Simulation summary

Crystal & Symmetry & Case & Theory & Result & measured \\
\hline
Li2LaGaSe4 & I-42m & (110) surface & r2SCAN & E_surf 0.49 J m⁻² & - \\
Al7Sn2GeSiSb7 & No. 156 & - & HSE06 & theoretical minimum direct energy gap 0.69 eV & - \\
BiO2 & C2/c & temperature: 300, grain: 50 & Boltzmann equation in PET-MAD, on a structure that the potential relaxed and DFT didn't & orientationally averaged lattice thermal conductivity κ_lat with grain-boundary scattering (d = 50 nm, T = 300 K, ML potential, BTE) 2.88 W/mK & - \\
CuMnO2 & No. 12 & - & r2SCAN+U & volumetric mass density 5.40 g/cm^3; energy above the convex hull of competing phases -17 meV atom⁻¹ & density = 5.3 g/cm³ (crednerite) \\
Cu2HgGeTeS3 & No. 8 & - & r2SCAN+rVV10 & formation energy per atom -0.29 eV per atom & - \\
Ge2As2Te5 & No. 164 & - & rev-vdW-DF2 & formation energy per atom -0.04 eV per atom & - \\
W12O32N & No. 38 & - & r2SCAN & net magnetic moment μ 0.00 μB per atom & - \\
LiNi3O4 & No. 221 & - & r2SCAN+U & volumetric mass density 5.95 g/cm^3; energy above the convex hull of competing phases 64 meV atom⁻¹; DOS at EF 0.22 per eV per atom & - \\
Li4Au2Te3 & P-3m1 & - & r2SCAN+D4 & rigidity modulus 13 GPa; elastic modulus 36 GPa & - \\
RhTa13O34 & No. 1 & - & r2SCAN+rVV10 & rigidity modulus 86 GPa; elastic modulus 220 GPa & - \\
Mg2Ni3O8 & C2/m & (100) surface, no spin & r2SCAN+U & E_surf 0.88 J m⁻² & - \\
Sc2S3 & C2/m & (100) surface & r2SCAN & IP 6.72 eV & - \\
CuNb2O6 & No. 60 & - & r2SCAN+U with the gap of HSE06, with independent particles & extinction coefficient κ of the film at a wavelength of 193 nm 1.38; thin-film refractive index (n) at λ = 193 nm 2.73 & - \\
Ba4HfTi3O12 & I4mm & - & an independent-particle absorption spectrum (r2SCAN, shifted to HSE06's gap) & theoretical optical absorption edge minus bandgap 0.34 eV; birefringence Δn at 589 nm 0.042; real part of the complex refractive index at 589 nm 2.25 & - \\
Nb4CN3 (01-11) & No. 156 & - & PBEsol & E_surf 2.09 J m⁻² & - \\
TaP & P-6m2 & (11-22) surface & r2SCAN & E_surf 2.55 J m⁻² & - \\
CaTi2SnO6 & No. 26 & - & G0W0 with the Bethe-Salpeter equation (from r2SCAN) & lowest direct excitonic transition energy from G₀W₀ and the Bethe–Salpeter equation 2.95 eV; theoretical exciton binding energy Eb accounted for in the optical band gap 0.32 eV & - \\
Sc4O4Se3 & No. 38 & - & r2SCAN's bands fitted to HSE06's (with spin-orbit coupling) & Eg used (HSE06+SOC, < 0 for band overlap) 1.39 eV & - \\
Ni3InGa2 & No. 123 & - & PBEsol & volumetric mass density 9.23 g/cm^3; DOS at EF 0.39 per eV per atom & - \\
NiPd2O3 & Cccm & - & r2SCAN+U & V/N 12.0 Å³/atom & - \\
Ni3Si & No. 221 & - & r2SCAN, quasi-harmonic to first order & αV/3 at 300 K (r2SCAN) 11.1 ×10⁻⁶ K⁻¹; average linear thermal expansion coefficient from 300 to 1000 K calculated with r2SCAN 12.1 ×10⁻⁶ K⁻¹; average Grüneisen parameter at 300 K (r2SCAN) 2.17; constant-volume thermal pressure coefficient at 300 K from the r2SCAN functional 7.80 MPa/K & linear thermal expansion coefficient = 9 10⁻⁶/K (300 K) \\
AuAlTe2 & No. 122 & carriers: holes & HSE06 with spin-orbit coupling where it matters, averaged at 300 K, over all directions & average hole effective mass (HSE06) 0.37 m₀ & - \\
Fe4O5 & No. 63 & - & r2SCANh & theoretical energy gap 0.00 eV & - \\
SbNOF6 & I213 & - & r2SCAN+rVV10 & bulk modulus B0 26 GPa & - \\
AuSi2P3 (001) & No. 44 & - & r2SCAN & E_surf 0.70 J m⁻² & - \\
CoMoN3 & No. 148 & - & r2SCAN+rVV10 & bulk modulus B0 255 GPa & - \\
MgZn4InAlO8 & No. 6 & - & HSE06 & theoretical minimum direct energy gap 2.87 eV & - \\
BaCdO2 & Pnma & (101) surface & r2SCAN & E_surf 0.78 J m⁻² & - \\
NaErF4 & No. 143 & temperature: 300 & Boltzmann equation in r2SCAN & average κL (r2SCAN, 300 K) 2.2 W/mK; minimum principal component of κph(300 K) from the BTE at the r²SCAN level 2.00 W/mK; κL anisotropy (max/min) at 300 K from the r²SCAN phonon BTE 1.31; mean relative phonon linewidth at 300 K (r2SCAN) 3.7 % & - \\
Ni2ScIn2SnO8 & No. 12 & - & r2SCAN & largest atom-resolved magnetic moment 1.59 μ_B; magnetic polarization J 0.24 T; magnitude of the spin polarization at the Fermi level 67 % & - \\
BaSr2BiF4 & No. 123 & - & r2SCAN & formation energy per atom -3.40 eV per atom & - \\
Y3ThN4 & No. 221 & spin-orbit: if heavy & the Boltzmann equation for a metal (on r2SCAN's electron-phonon coupling, with PBEsol's spin-orbit correction) & resistivity due to electron-phonon scattering at 300 K 16.41 micro-ohm cm; ρph(300 K) along the best-conducting direction (r2SCAN, SOC-corrected where applicable) 16.41 micro-ohm cm; r2SCAN electrical resistivity anisotropy ratio (max/min, including any SOC correction) 1.00; electron MFP at 300 K (r²SCAN, incl. SOC correction if any) 13.6 nm; Drude momentum relaxation time of electrons at 300 K in r2SCAN, with any spin-orbit coupling correction included 16.0 fs; r2SCAN resistivity of a square wire of width 8 nm at 300 K, including any spin-orbit correction 37.3 micro-ohm cm & - \\